DFT results

DFT-PBEsol gives CrMoB$_4$ (P6/mmm) a formation enthalpy of -0.4 eV atom⁻¹.
HISS+SOC predicts that CaCd$_2$SSe$_2$ (Imm2) has a V/N of 29 Å³/atom.
SevenNet-l3i5 (machine-learned potential) predicts that Sb$_6$TeO$_{12}$ (R$\bar{3}$) has a lowest optical phonon frequency at Γ (imaginary shown as negative) of 50.97 cm⁻¹.
DFT-PBEsol gives Fe2NiAl3 (P4/mmm) a V/N of 12 Å³/atom.
r2SCAN+SOC gives Mg$_3$S$_2$Se (R3m) a V/N of 24 Å³/atom.
MACE-MPA-0 (machine-learned potential) gives W$_6$PtNi (P4/mmm) a formation enthalpy of 0.1 eV atom⁻¹.
DFT-PBEsol predicts that Mg$_2$HgSe$_2$Te (Cm) (remark: doubtful) has a directionally averaged hole effective mass (harmonic mean) of 0.286 m0.
PBEsol+SOC gives NpAlGa (P6/mmm) (+3.6% biaxial strain in the (0001) plane) a density of states within about 0.4 eV of the Fermi energy of 1.354 states/eV per atom, a highest spin moment of any atom of 3.314 μ_B and a magnitude of the largest atomic orbital magnetic moment of 2.465 μ_B.
GW (G0W0 from PBE) predicts that LiF$_2$H (R$\bar{3}$m) has a calculated direct band gap of 12.71 eV.
PET-OMAD-S (machine-learned potential) gives WRu$_4$NiAl$_2$ (R$\bar{3}$m) (+1.2% biaxial strain in the (10-10) plane) a V/N of 13 Å³/atom.
hybrid DFT (HSE06) predicts that NaSrSb (P6$_3$/mmc) (+0.5% uniaxial strain along [1-100]) has a calculated energy band gap of 0.3 eV.
PET-OMat-S (machine-learned potential) gives TaRuFeIn (F$\bar{4}$3m) a Hill shear modulus of 99.69 GPa, an E$_{VRH}$ of 257.1 GPa, an elastic modulus C$_{11}$ of 321.3 GPa, an elastic modulus C$_{12}$ of 145.1 GPa, an elastic modulus C$_{44}$ of 108.3 GPa and a Hill-averaged Poisson ratio of 0.290.